With DD-PBE0, we obtain for an O vacancy holding one H in amorphous In-Ga-Zn oxide (In:Ga:Zn = 2:1:1) (remark: a learned potential made the glass; not checked against measurements; some of its traps are shallow in r2SCAN, and may ionise in a larger cell) a standard deviation of the (+1/-1) charge transition level over sites of 0.28 eV and a σ of ε(+1/-1) over sites, after any downhill hop at each charge of 0.24 eV.

Calculations on O interstitial in amorphous InGaZnO4 (cooling rate 3 K/ps) with HSE06 (remark: a learned potential made the glass; not checked against measurements, and a related check on crystals missed) yield a standard deviation of the (0/-2) charge transition level over sites of 0.18 eV and an intersite standard deviation of the height of the (0/-2) level above the top of the valence band of 0.15 eV.

With HISS, we obtain for N occupying the oxygen site in amorphous 2:2:1 In-Ga-Zn oxide (remark: a learned potential made the glass; not checked against measurements, and a related check on crystals missed) a standard deviation of the (+1/-1) charge transition level over sites of 0.24 eV and an intersite standard deviation of the height of the (+1/-1) level above the top of the valence band of 0.24 eV.

With HISS, we obtain for Cl on O's site in amorphous In-Zn oxide (In:Zn = 1:2) (remark: a learned potential made the glass; not checked against measurements; some of its traps are shallow in r2SCAN, and may ionise in a larger cell) a standard deviation of the (+1/-1) charge transition level over sites of 0.50 eV.

Calculations on interstitial O in amorphous In-Ga oxide (In:Ga = 2:1) with HSE06 (remark: a learned potential made the glass; not checked against measurements, and a related check on crystals missed) yield a standard deviation of the (0/-2) charge transition level over sites of 0.21 eV and an intersite standard deviation of the height of the (0/-2) level above the top of the valence band of 0.22 eV.

With HSE06, we obtain for vacant O site in amorphous In–Ga–Zn oxide (In:Ga:Zn = 5:1:6) (remark: a learned potential made the glass; not checked against measurements; the RPA puts such levels lower in energy; leaves out sites that trap nothing; some of its traps are shallow in r2SCAN, and may ionise in a larger cell) a standard deviation of the (+2/0) charge transition level over sites of 0.34 eV, a σ of ε(+2/0) over sites, after any downhill hop at each charge of 0.35 eV and a std. dev. over sites of the (+2/0) charge-state transition level, both charges at a fixed site of 0.31 eV.

Calculations on two H trapped at one O vacancy in amorphous In–Ga–Zn–O with an In:Ga:Zn cation ratio of 3:1:2 with r2SCAN (remark: a learned potential made the glass; not checked against measurements; the RPA puts such levels lower in energy) yield a standard deviation of the (+2/0) charge transition level over sites of 0.21 eV and a σ of ε(+2/0) over sites, after any downhill hop at each charge of 0.21 eV.

Calculations on an O vacancy holding two H in amorphous In-Ga oxide (In:Ga = 1:1) with HSE06 (relaxed in HSE06) (remark: a learned potential made the glass; not checked against measurements; the RPA puts such levels lower in energy) yield a standard deviation of the (+2/0) charge transition level over sites of 0.21 eV and a σ of ε(+2/0) over sites, after any downhill hop at each charge of 0.25 eV.

With r2SCAN, we obtain for F occupying the oxygen site in amorphous 3:1:1 In-Ga-Zn oxide (remark: a learned potential made the glass; not checked against measurements; some sites trap no further electrons; some of its traps are shallow in r2SCAN, and may ionise in a larger cell) a standard deviation of the (+1/-1) charge transition level over sites of 0.30 eV.

With HSE06 (relaxed in HSE06), we obtain for two H trapped at one O vacancy in amorphous In–Ga–Zn–O with an In:Ga:Zn cation ratio of 3:2:1 (remark: a learned potential made the glass; not checked against measurements; the RPA puts such levels lower in energy) a standard deviation of the (+2/0) charge transition level over sites of 0.18 eV and a σ of ε(+2/0) over sites, after any downhill hop at each charge of 0.24 eV.

Calculations on H interstitial in 5:1:3 (In:Ga:Zn) amorphous In-Ga-Zn oxide with r2SCAN (remark: a learned potential made the glass; not checked against measurements; the RPA puts such levels lower in energy; some of its traps are shallow in r2SCAN, and may ionise in a larger cell) yield a standard deviation of the (+1/-1) charge transition level over sites of 0.18 eV and a σ of ε(+1/-1) over sites, after any downhill hop at each charge of 0.22 eV.

With HISS, we obtain for O interstitial in amorphous Ga-Zn-O (Ga:Zn = 1:5) (remark: a learned potential made the glass; not checked against measurements, and a related check on crystals missed) a standard deviation of the (0/-2) charge transition level over sites of 0.12 eV and an intersite standard deviation of the height of the (0/-2) level above the top of the valence band of 0.14 eV.